{"formula": "amorphous HfO2 film surface with an areal OH density of 6.7/nm²", "case": "reaction O-[C2H6ClSi]* + Hf(NMe2)4 → O-Hf(NMe2)3* + [C2H6ClSi]NMe2 (Hf(NMe2)4 = tetrakis(dimethylamido)hafnium) at a full inhibitor layer of dichlorodimethylsilane (bound by SiMe2Cl2 + H* → SiC2H6Cl* + HCl; 3.3 per nm²), 1.19 nm² surface unit cell, gas-phase pressure of 10 Pa", "xc": "transition-state theory on r²SCAN+rVV10", "remark": "not checked against measurements; a higher saddle may lie on the way; an unconfirmed saddle; one patch of a glass that a learned potential made; with estimated vibrations", "Arrhenius activation energy for reaction from the adsorbed state (250 °C) [eV]": 1.58, "log10 of the pre-exponential factor for the reaction from the adsorbed state in s⁻¹ at 250 °C": 10.7, "lg(k/s⁻¹) for the reaction starting from the adsorbed state, 250 °C": -4.5, "log10 of the back-reaction rate constant in s⁻¹ at 250 °C": 12.2, "log10 γ (γ = reaction probability per collision) at 250 °C": -17.5}
{"formula": "bare (100) face of TiN", "case": "trimethylgallium adsorbed on a full inhibitor layer of butanethiol (bound by BuSH → C4H9S* + ½ H2; 5.6 per nm²), 1.78 nm² periodic slab model", "xc": "optB88-vdW//r²SCAN+rVV10", "remark": "not checked against measurements; its electronic state is in doubt; the reference layer relaxed to a lower form", "energy of molecular adsorption, with negative values meaning bound [eV]": -0.47}
{"formula": "Ru(0001) (clean surface)", "case": "reaction RuO4 → RuO3* + O* at a full inhibitor layer of octylphosphonic acid (bound by OctPO3H2 → PC8H18O3* + ½ H2; 5.7 per nm²), less one molecule per cell,, 1.57 nm² surface unit cell, gas-phase pressure of 10 Pa", "xc": "transition-state theory on optB88-vdW//r²SCAN+rVV10", "remark": "not checked against measurements; a structure isn't fully relaxed; from a constrained structure, not a true saddle; other bonds change too; the adsorbed precursor is ionized, so this holds only at about one per cell; the reference layer relaxed to a lower form; the top may be a constrained point on the way into the layer; with estimated vibrations", "log10 of the site-normalised net rate (s⁻¹) at 150 °C, parallel reactions not considered": 4.3, "log10 of the site-normalised net rate (s⁻¹) at 250 °C, parallel reactions not considered": 4.3, "log10 of the site-normalised net rate (s⁻¹) at 350 °C, parallel reactions not considered": 4.2}
{"formula": "bare W(110)", "case": "WOCl4 adsorbed on a full inhibitor layer of aniline (bound by aniline → C6H6N* + ½ H2; 2.7 per nm²), 1.48 nm² cell", "xc": "optB88-vdW//r²SCAN+rVV10", "remark": "not checked against measurements; the adsorbed precursor is ionized, so this holds only at about one per cell", "energy of molecular adsorption, with negative values meaning bound [eV]": -1.89}
{"formula": "α-cristobalite SiO2(101) with 4.9 Q³ silanols per nm²", "case": "reaction O-H* + Hf(NEtMe)4 → O-Hf(NEtMe)3* + HNEtMe (Hf(NEtMe)4 = tetrakis(ethylmethylamido)hafnium), 1.63 nm² surface unit cell, gas-phase pressure of 10 Pa", "xc": "transition-state theory on optB88-vdW//r²SCAN+rVV10", "remark": "r2SCAN+rVV10 missed its lab check on sticking probabilities; an upper limit; no saddle was found", "log10 γ (γ = reaction probability per collision) at 250 °C": 0.0}
{"formula": "Cu(111) (clean surface)", "case": "reaction [C4H9S]* + Ru(EtCp)(dmpd) → dmpd* + [C4H9S]Ru(EtCp) (Ru(EtCp)(dmpd) = (2,4-dimethylpentadienyl)(ethylcyclopentadienyl)ruthenium) at a full inhibitor layer of butanethiol (bound by BuSH → C4H9S* + ½ H2; 6.1 per nm²), less one molecule per cell,, 1.48 nm² surface unit cell, gas-phase pressure of 10 Pa", "xc": "transition-state theory on optB88-vdW//r²SCAN+rVV10", "remark": "not checked against measurements; an inhibitor lifts off the surface, over an unknown barrier; from a constrained structure, not a true saddle; its electronic state is in doubt; the final products' energy is unknown; with estimated vibrations", "log10 of the site-normalised net rate (s⁻¹) at 150 °C, parallel reactions not considered": -47.9, "log10 of the site-normalised net rate (s⁻¹) at 250 °C, parallel reactions not considered": -38.9, "log10 of the site-normalised net rate (s⁻¹) at 350 °C, parallel reactions not considered": -32.8}